BaMgAg$_2$V$_2$O$_8$ in P$\bar{3}$, #147, -0.8% uniaxial strain along [0001] by HSE06 hybrid DFT -> atomic volume 13.6 Å3/atom
Ba$_2$ZrNbO$_6$ in P4/mmm, #123 by SevenNet-l3i5 (machine-learned potential) -> single-crystal elastic constant C44 62.42 GPa, Poisson's ratio from the Hill-averaged bulk and shear moduli 0.292, speed of sound (longitudinal, polycrystalline) 6.373 km s⁻¹, transverse elastic wave velocity in the polycrystal 3.456 km s⁻¹, Debye characteristic temperature from elastic data 467.1 K